Calculated properties

With PBE-1/2 on F 2p and O 2p, we obtain for ThPO3F3 in Cc (shells: F 2p O 2p) an excess of the least direct gap over the band gap in PBE-1/2 on F 2p and O 2p of 0.00 eV.